Computed values

* YZnSn₂ (P4/nmm): r2SCAN (remark: without LO-TO splitting) highest Γ-point phonon frequency 181 cm^-1